Calculated properties

When Ni4W [I4/m, No. 87] is calculated with OFR2, the DOS near E_F (about ±0.2 eV) is 0.927 states/eV per atom.
When a (1 0 0)-oriented surface of Ag2W5 [C2/m, No. 12] (9.2 Å film) is calculated with HSE12s, the calculated energy gap is 0.00 eV.
When In substituting for Mg (next to 2 Ga, 8 Mg and 2 Zn) in Mg6ZnGa [Fmmm] (1 in 24) is calculated with SG4, the DOS near E_F (about ±0.4 eV) is 0.391 states/eV per atom.
When the (110) surface of IrNi4Zn5 [P4/mmm] (8.3 Å film) is calculated with PBEsol, the work function is 4.82 eV.
We ran PBEsol on copper replacing silicon (site 1 of 3) in moissanite-6H (CSi) (1 in 24) (remark: doubtful) and found that its net spin magnetic moment per cell is 1.029 Bohr magnetons.
We ran HSE06 on In4MgNi2 [R-3m, No. 166] (remark: doubtful: it includes the strain energy of another functional's geometry) and found that its formation energy is -0.14 eV/atom.
When Al2Ti3W3 [R32, No. 155] is calculated with BLYP, the DOS near E_F (about ±0.4 eV) is 1.074 states/eV per atom.
When bromine replacing fluorine (next to 4 Rb) in F5PdRb3 [P4/mbm, No. 127] (1 in 20) is calculated with SCAN0, the calculated widest gap in the density of states around E_F is 5.420 eV and the calculated highest occupied to lowest unoccupied eigenvalue gap is 5.420 eV.